DFT results

amorphous InGaZnO4 of low density (5.24 g/cm³), 24 In atoms, defect-free, quenched sample 1 / LAK on r2SCAN geometries (remark: such values missed their lab check, which had only other elements; a learned potential made the glass) / overall mean magnitude of the ¹¹⁵In NMR quadrupolar coupling C_Q: 223 MHz / mean indium-115 quadrupolar coupling magnitude C_Q for the 18 atoms with 5 oxygen nearest neighbours: 235 MHz / mean indium-115 quadrupolar coupling magnitude C_Q for the 4 atoms with 6 oxygen nearest neighbours: 159 MHz